{"compound": "bare monoclinic HfO2(-111)", "system": "surface Hf atom (bonded to 6 O, and to C of the adsorbate; 1.4 Å below the adsorbate-free surface's top heavy atom) beside intact adsorbed Ru(EtCp)2, coverage 0.76 per nm²", "method": "r2SCAN ΔSCF on r2SCAN+rVV10 geometries", "remark": "its lab check passed, but had no case like this; its calibration, in a metal, may not carry over; less sure for a transition metal in a compound", "core-level Hf 4f7/2 binding energy (from the vacuum level of the adsorbate-free surface, calibrated to one measured line) [eV]": 21.62}